First-principles data

| Formula | Space group | Case | Theory | Remark | Result |
|---|---|---|---|---|---|
| β-Sn<sub>3</sub>N<sub>4</sub> | - | - | HSE06 hybrid DFT | - | electron effective mass 0.15 m_e |
| hexagonal Ga<sub>3</sub>Sc<sub>10</sub>As<sub>3</sub> | P-62m, #189 | Ti<sub>Sc</sub> defect (next to 3 As, 3 Ga and 2 Sc), 5% Ti doping | r²SCAN-L | doubtful: the average over energy may be far from the value at the Fermi level itself, and can even change the other way | DOS within ~0.4 eV of E<sub>F</sub> 0.736 states/eV per atom |